At the r2SCAN meta-GGA level, monoclinic Na$_3$Sc$_2$IrO$_6$ [No. 12] shows a net spin moment of 0.00 Bohr magnetons per atom. According to r2SCAN meta-GGA, tetragonal Ba$_4$Nb$_4$O$_{11}$ [No. 123] has a net spin moment of 0.00 Bohr magnetons per atom. According to r2SCAN meta-GGA, orthorhombic CuCrSnTe$_4$ [No. 74] has a net spin moment of 0.00 Bohr magnetons per atom. At the r2SCAN meta-GGA level, tetragonal ErCoIn$_5$ [No. 123] (remark: 4f moments left out) shows a net spin moment of 0.00 Bohr magnetons per atom. At the HSE06 hybrid DFT level, monoclinic KEu$_2$Cl$_7$ [No. 14] (remark: the magnetic order is undecided) shows a net spin moment of 1.20 Bohr magnetons per atom. At the HSE06+D3 level, rhombohedral ordered CdTe$_{0.8}$S$_{0.2}$ [No. 160] shows a net spin moment of 0.00 Bohr magnetons per atom. At the r2SCAN meta-GGA level, rhombohedral Li$_3$AgF$_6$ [No. 146] (remark: the magnetic order is undecided) shows a net spin moment of 0.20 Bohr magnetons per atom. At the r2SCAN meta-GGA level, KCuO2 [Cmcm] shows a net spin moment of 0.00 Bohr magnetons per atom. At the r2SCAN meta-GGA level, tetragonal NbAs [No. 109] shows a net spin moment of 0.00 Bohr magnetons per atom. At the r2SCAN meta-GGA level, TaFeGe [Pnma] shows a net spin moment of 0.00 Bohr magnetons per atom. At the r2SCAN meta-GGA level, Li3Pd2H4 [C2/m] shows a net spin moment of 0.00 Bohr magnetons per atom. According to r2SCAN meta-GGA, cubic Ti$_2$MnRh [No. 225] has a net spin moment of 0.00 Bohr magnetons per atom. According to r2SCAN meta-GGA, hexagonal ZrTiAl [No. 194] has a net spin moment of 0.00 Bohr magnetons per atom. At the r2SCAN meta-GGA level, Be2(BO3)F [R32] shows a net spin moment of 0.00 Bohr magnetons per atom. According to HSE06 hybrid DFT, orthorhombic LaAsTe [No. 62] has a net spin moment of 0.00 Bohr magnetons per atom. At the r2SCAN meta-GGA level, orthorhombic CdSb$_2$O$_5$ [No. 61] shows a net spin moment of 0.00 Bohr magnetons per atom. At the r2SCAN+U level, rhombohedral Mn$_2$(PO$_4$)$_3$ [No. 148] (remark: the magnetic order is undecided) shows a net spin moment of 0.06 Bohr magnetons per atom. At the r2SCAN meta-GGA level, trigonal Mn$_3$Nb$_6$O$_{11}$ [No. 164] shows a net spin moment of 0.00 Bohr magnetons per atom. According to r2SCAN meta-GGA, CaO3 [Aea2] has a net spin moment of 0.00 Bohr magnetons per atom. At the optB86b-vdW level, orthorhombic Hf$_3$Bi$_2$Sb [No. 63] shows a net spin moment of 0.00 Bohr magnetons per atom. At the r2SCAN meta-GGA level, SrIr2In5 [Immm] shows a net spin moment of 0.00 Bohr magnetons per atom. According to r2SCAN meta-GGA, rhombohedral ThZr$_2$Co$_9$ [No. 166] has a net spin moment of 0.86 Bohr magnetons per atom. At the r2SCAN meta-GGA level, orthorhombic ErPdGa$_2$ [No. 63] (remark: 4f moments left out) shows a net spin moment of 0.00 Bohr magnetons per atom. According to r2SCAN meta-GGA, orthorhombic LaLuO$_3$ has a net spin moment of 0.00 Bohr magnetons per atom. According to r2SCAN meta-GGA, calcite-type GaBO$_3$ has a net spin moment of 0.00 Bohr magnetons per atom. According to r2SCAN meta-GGA, trigonal SrLaTe$_2$ [No. 164] has a net spin moment of 0.00 Bohr magnetons per atom. At the r2SCAN+rVV10 level, triclinic C$_4$P$_2$F$_{12}$ [No. 2] shows a net spin moment of 0.00 Bohr magnetons per atom. According to r2SCAN meta-GGA, CsMgH3 [Pmmn] has a net spin moment of 0.00 Bohr magnetons per atom. At the r2SCAN meta-GGA level, orthorhombic YNiIn$_2$ [No. 63] shows a net spin moment of 0.00 Bohr magnetons per atom. At the DFT (PBEsol) level, cubic ThP [No. 225] shows a net spin moment of 0.00 Bohr magnetons per atom. According to r2SCAN meta-GGA, rhombohedral HgInPSe [No. 160] has a net spin moment of 0.00 Bohr magnetons per atom. According to r2SCAN meta-GGA, monoclinic RbCO$_2$F [No. 11] has a net spin moment of 0.00 Bohr magnetons per atom.